Simulation summary

When a Mo atom (in F4Mo; bonded to 4 F, and to Ta of the surface) of reacted MoF6 (split into F4Mo (on Ta) and 2 × F (on Ta)) on bare θ-TaN(0001), ending in Ta (coverage 1.12 per nm²) is calculated with RPBE ΔSCF on r²SCAN+rVV10 geometries (remark: not checked against measurements; the surface is metastable, as it has a lower form; other products may be lower; less sure for a transition metal in a compound), the core-level Mo 3d5/2 binding-energy shift (relative to Mo bonded to 6 F in gaseous MoF6, after adding the adsorbate-free surface's work function) is -8.92 eV. We ran HSE06 ΔSCF on r²SCAN+rVV10 geometries on a Mo atom (in ClMoO2; bonded to 2 O and Cl, and to As of the surface) of the adsorbed product of the step MoO2Cl2 → MoO2Cl* + Cl* on InAs(110) (clean surface) (at a coverage of 0.64/nm²) (remark: not checked against measurements; the product may have lower forms; less sure, as electrons probably drifted into a level that the hole pulls down; less sure for a transition metal in a compound) and found that its core-level Mo 3d5/2 binding-energy shift (relative to Mo bonded to 2 O and 2 Cl in gaseous MoO2Cl2) is -3.98 eV. We ran RPBE ΔSCF on r²SCAN+rVV10 geometries on a Mo atom (in ClMoO2; bonded to 2 O and Cl, and to 2 Cu of the surface) of the adsorbed product of the step MoO2Cl2 → MoO2Cl* + Cl* on pristine copper (110) substrate (at a coverage of 0.93/nm²) (remark: not checked against measurements; not fully relaxed in its magnetic state; the product may have lower forms; less sure for a transition metal in a compound) and found that its core-level Mo 3d5/2 binding-energy shift (relative to Mo bonded to 2 O and 2 Cl in gaseous MoO2Cl2, after adding the adsorbate-free surface's work function) is -5.96 eV. We ran all-electron r²SCAN ΔSCF on r²SCAN+rVV10 geometries on a Mo atom (bonded to 6 F) of gaseous molybdenum hexafluoride (MoF6) (isolated-molecule calculation) (remark: its lab check passed, but lacked some of these elements; less sure for a transition metal in a compound) and found that its core-level Mo 3d5/2 binding-energy shift (relative to Mo bonded to 6 C in gaseous hexacarbonylmolybdenum) is 8.56 eV.